Simulation summary

K5FrI6 (space group C2/m)
functional: r2SCAN+rVV10
valence-band separation E_v1 − E_v2: 0.00 eV

palmierite-type lead(II) orthovanadate
functional: r2SCAN
valence-band separation E_v1 − E_v2: 0.41 eV

Cs5AuP2 (space group P63/mmc)
functional: r2SCAN+rVV10
valence-band separation E_v1 − E_v2: 0.06 eV

IrSbTe (space group P213)
functional: r2SCAN
valence-band separation E_v1 − E_v2: 0.34 eV

C10H17Br2N3 (space group P21)
functional: r2SCAN+rVV10
valence-band separation E_v1 − E_v2: 0.03 eV

C8H2O4F4·2H2O (space group P21/c)
functional: r2SCAN+rVV10
valence-band separation E_v1 − E_v2: 0.10 eV

YPbCsBr6 (space group P312)
functional: r2SCAN+rVV10
valence-band separation E_v1 − E_v2: 0.56 eV

BaY2Se4 (space group Cmcm)
functional: r2SCAN+rVV10
valence-band separation E_v1 − E_v2: 0.00 eV